First-principles data

According to r2SCAN meta-GGA, orthorhombic Sr3Zn3Ge2 [Cmcm, #63] has a reflectance (450 nm) of 47 %, a reflectance (550 nm) of 50 %, a reflectance (633 nm) of 47 % and a reflectance (650 nm) of 47 %.
At the r2SCAN meta-GGA level, HfCoRuIn [F-43m] shows a reflectance (450 nm) of 40 %, a reflectance (550 nm) of 51 %, a reflectance (633 nm) of 49 % and a reflectance (650 nm) of 47 %.
According to r2SCAN meta-GGA, rhombohedral La2MnAl3 [R-3m, #166] has a reflectance (450 nm) of 60 %, a reflectance (550 nm) of 60 %, a reflectance (633 nm) of 62 % and a reflectance (650 nm) of 62 %.
According to r2SCAN meta-GGA, TaMo3 [P21/m] has a reflectance (450 nm) of 59 %, a reflectance (550 nm) of 58 %, a reflectance (633 nm) of 60 % and a reflectance (650 nm) of 60 %.
At the r2SCAN meta-GGA level, orthorhombic CrCo3 [Pmmn, #59] shows a reflectance (450 nm) of 66 %, a reflectance (550 nm) of 68 %, a reflectance (633 nm) of 66 % and a reflectance (650 nm) of 65 %.
According to r2SCAN meta-GGA, Hf2MnCo [Fm-3m] has a reflectance (450 nm) of 49 %, a reflectance (550 nm) of 48 %, a reflectance (633 nm) of 49 % and a reflectance (650 nm) of 49 %.
At the r2SCAN meta-GGA level, CaZn4Ga3 [P4/mmm] shows a reflectance (450 nm) of 57 %, a reflectance (550 nm) of 47 %, a reflectance (633 nm) of 49 % and a reflectance (650 nm) of 51 %.
According to r2SCAN meta-GGA, Y3Ir2Ge4 [C2/m] has a reflectance (450 nm) of 45 %, a reflectance (550 nm) of 48 %, a reflectance (633 nm) of 48 % and a reflectance (650 nm) of 48 %.
According to r2SCAN meta-GGA, orthorhombic Sr3Pt2Ga9 [Immm, #71] has a reflectance (450 nm) of 55 %, a reflectance (550 nm) of 56 %, a reflectance (633 nm) of 60 % and a reflectance (650 nm) of 60 %.
According to r2SCAN meta-GGA, cubic BaNi4Sb12 [Im-3, #204] has a reflectance (450 nm) of 56 %, a reflectance (550 nm) of 58 %, a reflectance (633 nm) of 56 % and a reflectance (650 nm) of 57 %.
According to r2SCAN meta-GGA, HfPt5Sb [P4/mmm] has a reflectance (450 nm) of 67 %, a reflectance (550 nm) of 61 %, a reflectance (633 nm) of 53 % and a reflectance (650 nm) of 53 %.
According to r2SCAN meta-GGA, monoclinic Ta6Nb5 [C2/m, #12] has a reflectance (450 nm) of 49 %, a reflectance (550 nm) of 44 %, a reflectance (633 nm) of 50 % and a reflectance (650 nm) of 54 %.
At the r2SCAN meta-GGA level, tetragonal Ni4Cu5 [I4/mmm, #139] shows a reflectance (450 nm) of 58 %, a reflectance (550 nm) of 60 %, a reflectance (633 nm) of 64 % and a reflectance (650 nm) of 66 %.
At the r2SCAN meta-GGA level, tetragonal Ta2WMo [P4/mmm, #123] shows a reflectance (450 nm) of 49 %, a reflectance (550 nm) of 49 %, a reflectance (633 nm) of 54 % and a reflectance (650 nm) of 56 %.
According to r²SCAN+rVV10, rhombohedral AuSn2Te [R-3m, #166] has a reflectance (450 nm) of 78 %, a reflectance (550 nm) of 80 %, a reflectance (633 nm) of 77 % and a reflectance (650 nm) of 77 %.
According to r2SCAN meta-GGA, cubic NiRuGa2 [Fm-3m, #225] has a reflectance (450 nm) of 43 %, a reflectance (550 nm) of 52 %, a reflectance (633 nm) of 50 % and a reflectance (650 nm) of 51 %.
According to r2SCAN meta-GGA, Zr3InN [C2/m] has a reflectance (450 nm) of 52 %, a reflectance (550 nm) of 54 %, a reflectance (633 nm) of 54 % and a reflectance (650 nm) of 54 %.
According to r2SCAN meta-GGA, tetragonal CaAl3Si [I4mm, #107] has a reflectance (450 nm) of 55 %, a reflectance (550 nm) of 61 %, a reflectance (633 nm) of 55 % and a reflectance (650 nm) of 54 %.
At the r2SCAN meta-GGA level, tetragonal Mg15In4Al [P4/mmm, #123] shows a reflectance (450 nm) of 83 %, a reflectance (550 nm) of 81 %, a reflectance (633 nm) of 84 % and a reflectance (650 nm) of 84 %.
At the r2SCAN meta-GGA level, tetragonal Sr2AuZn7 [P-4m2, #115] shows a reflectance (450 nm) of 70 %, a reflectance (550 nm) of 73 %, a reflectance (633 nm) of 76 % and a reflectance (650 nm) of 76 %.
According to r²SCAN+rVV10, LaP [P63/mmc] has a reflectance (450 nm) of 35 %, a reflectance (550 nm) of 33 %, a reflectance (633 nm) of 32 % and a reflectance (650 nm) of 31 %.
According to r2SCAN meta-GGA, MgPtBi [F-43m] has a reflectance (450 nm) of 41 %, a reflectance (550 nm) of 33 %, a reflectance (633 nm) of 33 % and a reflectance (650 nm) of 35 %.
According to r2SCAN meta-GGA, tetragonal MgGaN [P4/nmm, #129] has a reflectance (450 nm) of 39 %, a reflectance (550 nm) of 60 %, a reflectance (633 nm) of 67 % and a reflectance (650 nm) of 68 %.
According to r2SCAN meta-GGA, monoclinic Sc3Nb2C4 [C2/m, #12] has a reflectance (450 nm) of 37 %, a reflectance (550 nm) of 42 %, a reflectance (633 nm) of 46 % and a reflectance (650 nm) of 46 %.